First-principles data

Within PBEsol on r2SCAN geometries, dissolved Zn in Ru2Al3 (I4/mmm) (rich limits set by the pure elements or spontaneous vacancies, ignoring other compounds) (remark: the same calculation in r2SCAN missed its lab check; this route is in doubt) is found to have an equilibrium activation energy of diffusion by Ru vacancies, from its most stable site (Ru-rich) of 6.79 eV, an equilibrium activation energy of diffusion by Al vacancies, from its most stable site (Ru-rich) of 2.86 eV, an equilibrium activation energy of diffusion by Ru vacancies, from its most stable site (Al-rich) of 3.67 eV and an equilibrium activation energy of diffusion by Al vacancies, from its most stable site (Al-rich) of 5.33 eV.